DFT results

B3LYP-D4/C-PCM gives the intermediate in the aqueous cleavage of the Ge-Si bond of GeH2(SiH3)-SiH3 (a cluster model of SiGe) by water (3 further explicit waters, in pure water, direct path with no adduct; at this point: with the bond broken and a new group on the center) a Ge-Si distance (bond to the leaving group) of 4.260 Å, a Ge-O distance (new bond) of 1.910 Å and an angle between the new bond and the bond to the leaving group of 81 degrees. B3LYP-D4/C-PCM predicts that the first transition state in the aqueous oxidation of the Ge-Si bond of Ge(OSiH3)2(SiH3)-SiH3 (a cluster model of SiGe under its native oxide) by HO2⁻ (3 further explicit waters, etchant at 1 mol/L, multistep oxidation; at this point: Si-O forms) has a Ge-Si distance (bond to the leaving group) of 2.399 Å and a magnitude of the imaginary frequency of 65 cm-1. B3LYP-D4/C-PCM gives the third transition state in the aqueous oxidation of the Ge-Si bond of Ge(SiH3)(OH)2-SiH3 (a cluster model of SiGe) by peracetic acid (3 further explicit waters, etchant at 1 mol/L, multistep oxidation; at this point: Ge-O forms, Ge-Si breaks, O-O breaks and 2 H transfers) a Ge-Si distance (bond to the leaving group) of 2.561 Å, a magnitude of the imaginary frequency of 163 cm-1, a Ge-O distance (forming bond) of 2.757 Å and an angle between the forming bond and the bond to the leaving group of 40 degrees. B3LYP-D4/C-PCM predicts that the second transition state in the aqueous cleavage of the Ge-Si bond of GeH2(SiH3)-SiH3 (a cluster model of SiGe) by water (helped by ethylenediamine) (3 further explicit waters, etchant at 1 mol/L, direct path with no adduct; at this point: H transfer) has a Ge-Si distance (bond to the leaving group) of 4.147 Å and a magnitude of the imaginary frequency of 1181 cm-1. B3LYP-D4/C-PCM predicts that the third transition state in the aqueous cleavage of the Ge-Si bond of Ge(SiH3)(OH)2-SiH3 (a cluster model of SiGe) by F⁻ (no further explicit waters, etchant at 1 mol/L, associative path; at this point: H transfer) has a Ge-Si distance (bond to the leaving group) of 4.041 Å and a magnitude of the imaginary frequency of 1199 cm-1. B3LYP-D4/C-PCM predicts that the first transition state in the aqueous cleavage of the Ge-Si bond of Ge(OSiH3)(SiH3)2-SiH3 (a cluster model of SiGe under its native oxide) by OH⁻ (3 further explicit waters, etchant at 1 mol/L, associative path; at this point: Ge-O forms and H transfer) has a Ge-Si distance (bond to the leaving group) of 2.391 Å, a magnitude of the imaginary frequency of 325 cm-1, a Ge-O distance (forming bond) of 2.644 Å and an angle between the forming bond and the bond to the leaving group of 77 degrees. B3LYP-D4/C-PCM predicts that the third transition state in the aqueous oxidation of the Ge-Si bond of GeH(SiH3)F-SiH3 (a cluster model of SiGe) by HO2⁻ (3 further explicit waters, etchant at 1 mol/L, multistep oxidation; at this point: Ge-O forms, Ge-Si breaks, O-O breaks and H transfer) has a Ge-Si distance (bond to the leaving group) of 2.787 Å, a magnitude of the imaginary frequency of 322 cm-1, a Ge-O distance (forming bond) of 2.599 Å and an angle between the forming bond and the bond to the leaving group of 37 degrees. B3LYP-D4/C-PCM gives the fourth transition state in the aqueous oxidation of the Ge-Si bond of Ge(OSiH3)3-SiH3 (a cluster model of SiGe under its native oxide) by HO2⁻ (3 further explicit waters, etchant at 1 mol/L, multistep oxidation; at this point: Ge-O forms and O-O breaks) a Ge-Si distance (bond to the leaving group) of 4.794 Å, a magnitude of the imaginary frequency of 433 cm-1, a Ge-O distance (forming bond) of 2.396 Å and an angle between the forming bond and the bond to the leaving group of 17 degrees. B3LYP-D4/C-PCM gives the SiGe model cluster Ge(OH)₃-SiH₃ at the third transition state of its germanium–silicon bond cleavage by HF in aqueous medium (3 further explicit waters, etchant at 1 mol/L, associative path; at this point: 2 H transfers) a Ge-Si distance (bond to the leaving group) of 4.492 Å and a magnitude of the imaginary frequency of 1044 cm-1. B3LYP-D4/C-PCM gives the second intermediate in the aqueous cleavage of the Ge-Si bond of Ge(SiH3)(OH)2-SiH3 (a cluster model of SiGe) by water (helped by F⁻) (3 further explicit waters, etchant at 1 mol/L, associative path; at this point: with the bond broken and a new group on the center) a Ge-Si distance (bond to the leaving group) of 4.147 Å. B3LYP-D4/C-PCM predicts that the first intermediate in the aqueous cleavage of the Ge-Si bond of Ge(OH)3-SiH3 (a cluster model of SiGe) by water (3 further explicit waters, in pure water, associative path; at this point: adduct) has a Ge-Si distance (bond to the leaving group) of 2.398 Å. B3LYP-D4/C-PCM predicts that the first transition state in the aqueous oxidation of the Ge-Si bond of Ge(OH)3-SiH3 (a cluster model of SiGe) by HO2⁻ (3 further explicit waters, etchant at 1 mol/L, multistep oxidation; at this point: Si-O forms) has a Ge-Si distance (bond to the leaving group) of 2.387 Å and a magnitude of the imaginary frequency of 70 cm-1.